First-principles data

Calculations on an O atom (bonded to 2 In, 1 Ga and 1 Zn; 3.57 Å from the defect) at an O vacancy (charge 0; the missing O was bonded to 3 In and 1 Ga; nearest metals In at 1.8 Å, In at 2.0 Å, In at 2.2 Å, Ga at 2.4 Å and Ga at 3.3 Å) in amorphous form of InGaZnO4 with r2SCAN (remark: such values missed their lab check; a learned potential made the glass) yield a ¹⁷O quadrupolar coupling constant C_Q of -3.11 MHz and a quadrupolar asymmetry parameter η_Q of 0.29.